Calculated properties

PBEsol gives a (11-20) slab of trigonal Ir7Rh2 in P-31m (slab thickness = 7.0 Å) a WF of 5.28 eV.
r2SCAN+SOC predicts that a (101) slab of tetragonal Ag9Cu in P4/m (slab thickness = 10.1 Å) (remark: doubtful: the cell, or its vacuum, may be too small for this result) has a WF of 4.04 eV.
v2-sregTM predicts that a (001) slab of tetragonal V4W3 in I4/mmm (slab thickness = 10.6 Å) has a WF of 4.32 eV.
HSE06 gives a (10-11) slab of rhombohedral In3Se2 in R-3m (slab thickness = 7.0 Å) a WF of 4.55 eV.
PBEsol gives a (010) slab of orthorhombic Mg3LaY2Ir3 in Amm2 (slab thickness = 6.3 Å) a WF of 3.27 eV.
LDA gives a (110) slab of monoclinic Ba5Ga2Bi5 in C2/m (slab thickness = 9.0 Å) a WF of 2.62 eV.
r2SCAN+SOC predicts that a (110) slab of orthorhombic AuAgCu2 in Pmmm (slab thickness = 6.6 Å) has a WF of 4.79 eV.
HSE06 predicts that a (001) slab of orthorhombic trinickel aluminide (Ni3Al) in Pmmn (slab thickness = 12.8 Å) has a WF of 4.79 eV.